Formula, Symmetry, Case, Functional, Remark, E_vac − E_VBM [eV]
wurtzite-derived Mg2SbN3, -, "(100) facet, 15.4 Å film", PBEsol+D3(BJ), -, 4.9
rhombohedral CsBrF6, R-3m, "(11-20) facet, 11.5 Å film", PBEsol+D3, -, 7.9
orthorhombic InAl2N3, Imm2, "(010) facet, 14.6 Å film", DFT-PBEsol, -, 5.8
ordered In0.5Ga0.5S0.5Te0.5, -, isolated sheet, r2SCAN+rVV10, doubtful, 5.2
monoclinic KCaBrI2, P2_1/m, "(010) facet, 4.6 Å film", DFT-PBEsol, -, 6.5
tetragonal ordered Mg0.4Cd0.6Te, I-4m2, "(100) facet, 6.9 Å film", DFT-HSE06, -, 5.8
Ga3AlP2Sb2, R3m, "(11-20) surface, 4.1 Å film", DFT-HSE06, -, 5.7
cubic AcOH, F-43m, "(110) facet, 8.3 Å film", DFT-PBEsol, -, 4.1
orthorhombic ordered In0.6Ga0.2Al0.2Sb, Imm2, "(100) facet, 4.5 Å film", DFT-HSE06, -, 5.2
rhombohedral ordered Cd0.2Zn0.8S0.4Te0.6, R3m, "(11-20) facet, 6.2 Å film", DFT-PBEsol, -, 5.5
tetragonal MgC2, P4_2/mnm, "(110) facet, 5.5 Å film", HISS, -, 7.7
BiSb3Te6, P21/m, "(010) surface, 8.5 Å film", DFT-r2SCAN, -, 5.0
rhombohedral CdCl2, R-3m, "isolated sheet, 2 layers", r2SCAN+D3(BJ), -, 8.4
orthorhombic Cs3AgF4, Immm, "(100) facet, 4.0 Å film", r2SCAN+rVV10, -, 3.1
monoclinic ordered Ga0.8Al0.2P0.8Sb0.2, Cm, "(010) facet, 7.9 Å film", DFT-HSE06, -, 5.7
CaMnF6, C2/m, "(100) surface, 7.8 Å film", DFT-r2SCAN, -, 9.2
orthorhombic ordered Mg0.4Cd0.6S0.6Se0.4, Imm2, "(100) facet, 8.3 Å film", SG4, -, 5.8
BaTiF6, -, "thin (11-20)-oriented layer, about 7 Å thick, with H for the outermost F", DFT-r2SCAN, -, 6.9
orthorhombic MgZn2S3, Imm2, "(010) facet, 11.6 Å film", DFT-r2SCAN, -, 6.7
rhombohedral Ca2NH, R-3m, "(11-20) facet, 14.1 Å film", DFT-r2SCAN, -, 3.0
monoclinic K2HOBr, P2_1/m, "(100) facet, 19.0 Å film", SG4, -, 4.3
rhombohedral ordered In0.5Ga0.5S0.25Te0.75, R3m, "(11-20) facet, 4.1 Å film", DFT-PBEsol, -, 5.2
tetragonal Rb2TeCl6, I4/m, "(101) facet, 11.8 Å film", DFT-HSE06, -, 6.7
monoclinic Ba2GaSnAs, P2_1/m, "(010) facet, 6.9 Å film", DFT-r2SCAN, -, 3.4